Simulation summary

When an O atom (bonded to 3 In and 1 Ga; 3.66 Å from the defect) at interstitial H (charge +1; as a hydroxyl; nearest metals In at 2.6 Å, Ga at 2.6 Å, In at 2.7 Å, Ga at 2.7 Å and Ga at 3.0 Å) in amorphous In-Ga-Zn oxide (In:Ga:Zn = 2:2:1) is calculated with HSE06 on r2SCAN geometries (remark: such values missed their lab check; a learned potential made the glass), the C_Q(¹⁷O) is 3.66 MHz.
When the reaction Ru(EtCp)2 → C14H17Ru* + H* (by C-H scission; Ru(EtCp)2 = bis(ethylcyclopentadienyl)ruthenium) at a full inhibitor layer of (dimethylamino)trimethylsilane (bound by SiMe3(NMe2) → SiC5H14N* + ½ H2; 2.0 per nm²) on clean molybdenum (110) surface (A = 1.54 nm² per cell) is calculated with optB88-vdW//r2SCAN+rVV10 (remark: not checked against measurements; the inhibitors move aside, over an unknown barrier), the transition-state energy relative to the separated reactants is 0.63 eV, the activation barrier from the adsorbed state is 1.57 eV, the ΔETS, inhibited minus uninhibited surface, each at its best site is 3.11 eV and the reaction energy to the adsorbed products, relative to the separated reactants is -0.38 eV.
When the Li–Si complex (Li_{Zn}–Si_{Ga}) in indium gallium zinc oxide (InGaZnO4) (P2/m, #10) (Ga and Zn ordered in rows, charge +1, spin 1/2, about C1 symmetry, nucleus: O with 2 Ga at 1.86 to 2.08 Å and 2 Zn at 2.04 to 2.05 Å, 2.68 Å from the atom with the most spin) is calculated with DD-PBE0 on HSE06 geometries, the ¹⁷O isotropic hyperfine coupling constant is -3.06 MHz, the anisotropic ¹⁷O hyperfine coupling constant b (A∥ = a + 2b) is -7.58 MHz, the e²qQ/h for ¹⁷O is -2.72 MHz and the net spin within the atom's Voronoi cell is 0.039 electrons.
When the tetragonal (P42/nmc) phase of HfO2 doped with B on 6.25% of cation sites, with 1.56% of the O sites vacant for charge compensation (no applied stress, one SQS realization with cell contents Hf30B2O63) is calculated with PBEsol (remark: not checked against measurements; the tetragonal cell is distorted, and is tetragonal only on average), the shortest axis of the pseudocubic unit cell is 5.044 Å, the intermediate pseudo-cubic cell parameter is 5.052 Å and the longest cell edge in the pseudocubic setting is 5.170 Å.
We ran r2SCAN on r2SCAN+rVV10 geometries on a Zr atom (in Cl2Zr; bonded to 2 Cl, and to 4 O of the surface) of the adsorbed product of the step O-H* + O-ZrCl3* → (O)2ZrCl2* + HCl (earlier: ZrCl4 binds at O-H and loses Cl as HCl) on hydroxylated α-Al2O3(0001) (15.3 bridging OH/nm²) (coverage = 0.73/nm2) (remark: the product may have lower forms) and found that its Zr Bader charge (ground state) is 2.53 e, its Bader atomic charge q(Zr) in the core-hole final state, hole charge counted is 2.54 e and its core-hole-induced increase in the adsorbate's Bader electron count (overestimates CT) is 0.62.
We ran TASK on a dangling bond on an O atom bonded to one Si, near the interface between SiO2 and Si(001), model 2 (in the amorphous SiO2, 3.8 Å away from interface 2) (remark: one site in one model; shallow levels aren't counted; its depth differs with its charge) and found that its stable charge state throughout the Si band gap is -1 e.
When the In–vacancy complex (In_{Hf}–Vac_{O}) in monoclinic hafnium(IV) oxide (3-coordinate O site, mean O–Hf bond length 2.08 Å, spin-only moments 0 μB (charge -1) and 1 μB (charge -2)) is calculated with r2SCAN (remark: one charge would lose its carrier to a band), the mass-weighted displacement ΔQ between charge states -1 and -2 is 2.26 amu^½ Å and the ΔR_max between charge states -1 and -2 is 0.14 Å.
When the adsorbed product of the step MoO2Cl* → MoO2* + Cl* (earlier: MoO2Cl2 dissociates at its bond to Cl) on adsorbate-free Al(111) (coverage = 0.91/nm2) is calculated with r2SCAN on r2SCAN+rVV10 geometries (remark: the product may have lower forms), the Φ_(surface+adsorbate) is 4.75 eV.
When the intrinsic-type stacking fault on the (111) plane of indium monophosphide (InP) (F-43m, #216) (10×10²⁰ h⁺/cm³ in the valence band) is calculated with r2SCAN (remark: not checked against measurements), the fault energy per unit area is 19.8 mJ/m².
We ran RPBE on r2SCAN geometries on one impact of a neutral 14.3 eV Xe atom on bare Pt(111) (incident at 45° from the normal, on a line that passes 0.97 Å from Pt at the top and 1.34 Å from Pt at the top, slab at 0 K, at the moment of the greatest force on the projectile) (remark: not checked against measurements; one trajectory, not a mean) and found that its P.E. w.r.t. the resting slab and a non-interacting projectile is 7.42 eV.
We ran HSE06 (relaxed in HSE06) on the V_O+H complex in a-InGaO with In:Ga = 3:1 (average over sites) (remark: a learned potential made the glass; not checked against measurements) and found that its energy change per H on filling the vacancy from H2 gas (negative if energy is released), charge state 0 when empty and +1 when filled, EF = EC is -0.49 eV and its energy change per H on filling the vacancy from H2 gas (negative if energy is released), charge state +2 when empty and +1 when filled, EF = EC is 0.00 eV.
We ran B2GP-PLYP-D3(BJ)//ωB97X-D3(BJ) on the gas-phase dissociative ionization e⁻ + Si(OH)3(OMe) → Si(OH)2(OMe) + OH⁺ + 2 e⁻ (remark: not checked against measurements) and found that its thermochemical reaction threshold ΔE(0 K) is 18.75 eV.